ordered Ga$_{0.875}$Al$_{0.125}$Sb [Pmm2], point defect Al$_\text{Ga}$ (q = 0) (site 3 of 5), 32-atom cell, from the pure elements | LDA (remark: doubtful: it includes the strain energy of another functional's geometry) | formation energy: -0.09 eV
VZrTe$_4$ [P2/m], isolated sheet, 1 layer | HSE06+D3(BJ) | work function: 5.36 eV
MgCaK$_2$As$_2$ [P$\bar{4}$m2], point defect Sn$_\text{As}$, 1 in 8 | PBEsol+D3 | net spin moment of the cell: 1 μB | largest spin moment on one atom: 0.488 μB
Pd$_2$CsF$_5$ [C2/m], point defect He$_\text{i}$ (q = 0), 32-atom cell, from the pure elements | N12 (remark: doubtful: it includes the strain energy of another functional's geometry) | formation energy: 0.23 eV
MoCo5Pt6 [Immm] | PET-OMat-S (machine-learned potential) | shear modulus (Hill average): 104.8 GPa | Young's modulus (Hill average): 263.4 GPa | Poisson's ratio (Hill average): 0.257 | longitudinal speed of sound in a polycrystal: 4.513 km/s | transverse speed of sound in a polycrystal: 2.580 km/s | elastic Debye temperature: 356.5 K
Mn2CoO6 [P-31m], sheet, 2 layers | rVV10 | work function: 7.91 eV
MoWZr$_2$C$_4$ [P2/m], point defect W$_\text{Mo}$ (q = 0), 32-atom cell | r2SCAN | density of states within about 0.4 eV of the Fermi level: 0.288 states/eV per atom
GaAg$_2$S$_3$ (010) surface [Cc], 12.0 Å film | LDA | work function: 6.07 eV
Pt$_8$Rh$_{11}$CuRu$_{20}$ [P3m1] | r2SCAN | density of states within about 0.4 eV of the Fermi level: 1.122 states/eV per atom
Sn$_6$AuNi (100) surface [C2/m], 9.4 Å film | HSE06 (remark: doubtful: it includes the strain energy of another functional's geometry) | surface energy: 0.54 J/m2
WGe2 [I4/mmm], Zn substituting for Ge, 1 in 18 | PBEsol | density of states within about 0.4 eV of the Fermi level: 0.295 states/eV per atom
CuCr$_2$Ti$_2$Te$_8$ [Imm2] | HSE06 | calculated band gap: 0.00 eV
Ni2CuAl [I-4m2], Co substituting for Ni (site 1 of 2), 1 in 16 | AM05 | density of states within about 0.4 eV of the Fermi level: 0.798 states/eV per atom | spin polarisation near the Fermi level: -2.62 % | net spin moment of the cell: 0.310 μB | largest spin moment on one atom: 0.239 μB
NpNa$_5$O$_6$ [C2/m], point defect Mg$_\text{Na}$ (site 3 of 3), 1 in 15 | HSE06 | net spin moment of the cell: 1 μB
Sn$_2$NiAuBa [P4/nmm] | r2SCAN (remark: doubtful) | density of states within about 0.2 eV of the Fermi level: 0.465 states/eV per atom
wolframite indium orthotantalate [P2/c] | GW (G₀W₀@PBEsol) | calculated widest gap near the Fermi level: 5.230 eV | calculated gap between filled and empty levels: 5.230 eV
Zn$_8$Au$_3$La$_3$ [P$\bar{1}$], point defect Zn$_\text{La}$ (q = 0) (17-fold site), 28-atom cell | PBEsol | density of states within about 0.4 eV of the Fermi level: 0.487 states/eV per atom
TiHf$_6$N$_7$ [R$\bar{3}$m], point defect O$_\text{N}$ (site 2 of 4), 4.76% O | rev-vdW-DF2 | density of states within about 0.4 eV of the Fermi level: 0.327 states/eV per atom
tetragonal HoRu2Si2 [I4/mmm, tetragonal] | r2SCAN | density of states within about 0.2 eV of the Fermi level: 0.841 states/eV per atom | spin polarisation near the Fermi level: -48.24 % | largest spin moment on one atom: 3.979 μB; vs experimental value: ordered moment 9.25 μB (for Ho)
ScAg3Zn8 [P3m1] | HSE03 | volume: 16.1 Å³/atom
VPt2SSe5 [Cm], sheet, 2 layers | HSE06+D3(BJ) (remark: doubtful: this k-mesh is coarse for a metal) | electron affinity: 4.92 eV
K2LiSb [Cmcm] | r2SCANh | calculated band gap: 1.63 eV
IrSr$_3$LiO$_6$ [R$\bar{3}$c], point defect Na$_\text{Sr}$, 1 in 12 | HSE06 (remark: doubtful: the cells may differ in a second way, such as a distortion that only some of them made, so their differences needn't come from the stated change) | substitution energy: 3.17 eV
GaZn$_2$Y$_3$ (110) surface [P4/mmm], 5.0 Å film | WC | work function: 2.83 eV
ScHfCuGa [F-43m] | MACE-MPA-0 (machine-learned potential) (remark: without LO-TO splitting) | highest zone-center phonon frequency: 201 cm-1
silicon(IV) selenide (SiSe$_2$) [P$\bar{4}$m2], isolated sheet, 3 layers | SCAN+rVV10 | ionization energy: 5.10 eV
RuV$_{15}$ [Pm$\bar{3}$m], point defect Cr$_\text{V}$ (site 4 of 4), 1 in 30 | r2SCAN | density of states within about 0.4 eV of the Fermi level: 1.368 states/eV per atom
Ni$_3$Pt$_3$Fe [Cm] | r2SCAN | lattice constant a: 4.634 Å | lattice constant b: 2.679 Å | lattice constant c: 14.93 Å | density: 14.72 g/cm³ | mean distance to the nearest neighbour: 2.525 Å | mean distance from Fe to its 12 nearest neighbours: 2.614 Å
ordered Cs$_{0.6}$Rb$_{0.4}$I, (100)-cut slab, about 8 Å thick ({211} on the underlying cubic axes), with Tl for the outermost Cs | LDA | calculated smallest direct gap: 1.969 eV
Rb2Ag2CdHgSe4 [C222] | HSE06 | formation energy: -0.70 eV/atom
cubic FeBaO$_3$ [Pm$\bar{3}$m], point defect B$_\text{O}$, 1 in 24 | WC (remark: doubtful: it includes the strain energy of another functional's geometry) | substitution energy: -0.18 eV
Ag$_2$Co$_3$ [P3m1], point defect Ni$_\text{Co}$ (site 5 of 6), 16.7% Ni | r2SCAN | spin polarisation near the Fermi level: -60.73 % | net spin moment of the cell: 10.1 μB | largest spin moment on one atom: 2.061 μB